Simulation summary

ordered Cd0.8Hg0.2Se (I-4m2, tetragonal), ε_biax = +1% in the (100) plane | PBEsol (remark: doubtful: the gap is so narrow that the bands may be crossed or inverted) | calculated minimum direct band gap 0.068 eV
lanthanum hexaboride (Pm-3m, cubic), using the YB6 cell parameters | PBEsol | Poisson's ratio (Voigt–Reuss–Hill average) 0.215 | isotropic aggregate VP 9.031 km/s | aggregate shear-wave velocity VS 5.444 km/s | θD from the mean sound velocity 841.2 K; vs measured: unstrained LaB6 (Pm-3m): Poisson's ratio 0.2, Debye temperature 710 K (diffraction, x-ray)